{"formula": "amorphous SiO2 with 4.1 OH per nm²", "case": "reaction O-[C5H13O2Si]* + Mo(NtBu)2(NMe2)2 → O-Mo(NtBu)2(NMe2)* + [C5H13O2Si]NMe2 (Mo(NtBu)2(NMe2)2 = bis(tert-butylimido)bis(dimethylamido)molybdenum) at a full inhibitor layer of trimethoxy(propyl)silane (bound by Si(nPr)(OMe)3 + H* → SiC5H13O2* + CH4O; 2.8 per nm²), less one molecule per cell,, 1.45 nm² cell", "xc": "rev-vdW-DF2//r2SCAN+rVV10", "remark": "not checked against measurements; an unconfirmed saddle; one patch of a glass that a learned potential made; the slab has a lower form", "energy of the transition state with respect to the separated reactants [eV]": 1.65, "activation energy E_a referenced to the adsorbed state [eV]": 2.50}